DFT results

La2Ru2CGe2 (C2/m), P at the C position, 1 out of 4
functional: DFT (PBEsol)
density of states within about 0.4 eV of the Fermi level: 0.534 states/eV per atom

AlB2-type MgB2 (P6/mmm), Co substituting for Mg, 1 in 8
functional: OFR2
density of states within about 0.4 eV of the Fermi level: 0.231 states/eV per atom

ordered RbGaSe1.5S0.5 (P1)
functional: PET-MAD-S 1.6 (machine-learned potential)
formation energy: -1.2 eV per atom

La6RhCo2 (P-31m), Y substituting for La, 1 in 18
functional: HSE06 hybrid DFT
substitution energy: 0.1 eV

Ti2VO4 (Fdd2), (100) surface, 4.7 Å film
functional: DFT (PBEsol)
net magnetic moment: 0.0 μB per atom

Sc3TiN4 (Pm-3m)
functional: r2SCAN+rVV10
density of states within about 0.4 eV of the Fermi level: 0.168 states/eV per atom

Y8FeGa2 (C2/m), (110) slab, 14.3 Å thick film
functional: HSE06 hybrid DFT
work function: 3.1 eV

Bi3SbSe2Te4 (Pm)
functional: r2SCAN+D3(BJ)
mean electron effective mass: 0.11 electron masses

SrScPt2Zn (I-4m2)
functional: PET-MAD-S 1.6 (machine-learned potential)
formation energy: -1.0 eV per atom

ordered W0.5Mo0.5Ge2, film with its surfaces parallel to the (110) planes, ca. 9 Å thick, outermost molybdenum exchanged for titanium
functional: r2SCAN meta-GGA
density of states within about 0.2 eV of the Fermi level: 0.682 states/eV per atom

VMoSn3Te10 (Cm)
functional: BLYP
net magnetic moment: 0.1 μB per atom

AuAg8In3 (P3m1), Cd at the Ag position (site 7 of 8), 1 out of 32
functional: SOGGA11
remark: doubtful
density of states within about 0.4 eV of the Fermi level: 0.242 states/eV per atom